silicon, Ar interstitial (Ar_i), charge q = 0, n_def = 1×10²⁰ cm⁻³ by r²SCAN + T-matrix and Boltzmann transport (remark: this method missed its lab check) -> lattice contribution to the thermal conductivity at 200 K 132 W m-1 K-1, lattice contribution to the thermal conductivity at 400 K 66.4 W m-1 K-1, lattice contribution to the thermal conductivity at 600 K 46.0 W m-1 K-1
3C-silicon carbide, Li interstitial (Li_i), defect charge +1, concentration 1e20 cm⁻³, carrier-phonon scattering not included by PBEsol (partly with r²SCAN force constants) + T-matrix and Boltzmann transport (remark: the same calculation in r2SCAN missed its lab check on dopants that give free carriers; the defect's scattering is probably a little low; may not be converged in the phonon mesh) -> lattice contribution to the thermal conductivity at 200 K 640 W m-1 K-1, lattice contribution to the thermal conductivity at 400 K 261 W m-1 K-1, lattice contribution to the thermal conductivity at 600 K 166 W m-1 K-1